Computed values

interstitial H at the coincidence interface of tetragonal MoSi2(110) with two sheets of graphene, interfacial area of 0.71 nm² per solute, 4:13 surface-cell matching, rotated 13.9°, strains of 2.1% and 1.8% applied to the graphene / r²SCAN+rVV10 (remark: not checked against measurements; an idealized interface, with no sites tried inside the graphene) / free-surface segregation energy from an interstitial site in bulk MoSi2 (negative if bound) (solute on the graphene fracture surface) 0.07 eV
interstitial C at the coincidence interface of tetragonal MoSi2(110) with Ti(0001), interfacial solute density of one atom per 0.71 nm², 4:9 surface cells in coincidence at 0.1°, titanium layer strained by 2.8% and 2.5% / r2SCAN (remark: not checked against measurements; an idealized interface, with no sites tried inside the Ti; the conductor would break within itself first) / free-surface segregation energy (interstitial, bulk MoSi2 reference, solute on the MoSi2 fracture face, negative = binding) -4.27 eV
interstitial N at the coincidence interface of tetragonal MoSi2(110) with N-terminated TiN(111), one solute atom per 0.71 nm², matched at 4:9 surface cells, rotated by 0.1°, TiN strained by 0.9% and 0.6% / r2SCAN (remark: not checked against measurements; an idealized interface, with no sites tried inside the TiN; the fracture surfaces are metastable) / free-surface segregation energy (interstitial, bulk MoSi2 reference, solute on the MoSi2 fracture face, negative = binding) -4.41 eV
B_i at the t-MoSi2(110)/3C-SiC(111) CSL interface (Si-terminated SiC), one impurity atom per 0.71 nm², near-coincidence match of 4:9 surface cells, in-plane rotation 0.1°, misfit accommodated by straining SiC -2% and -2.3% / r2SCAN (remark: not checked against measurements; an idealized interface, with no sites tried inside the SiC; a lower, rearranged form isn't counted) / free-surface segregation energy (interstitial, bulk MoSi2 reference, solute on the MoSi2 fracture face, negative = binding) -1.69 eV